Mg2Re4Si5 (space group Ibam); r2SCAN; V/N 14 Å³ per atom
Ca$_2$ZrSnN$_4$ (space group R$\bar{3}$m); TASK; TASK-calculated energy separation between the lowest direct gap and the fundamental gap 0.59 eV
MoRe$_3$Os$_4$ (space group P$\bar{6}$m2); r2SCAN; E$_{form}$ 0.0 eV per atom
KNaMg$_2$H$_2$F$_4$ (space group Immm); PBE0; magnetization M 0.0 μB per atom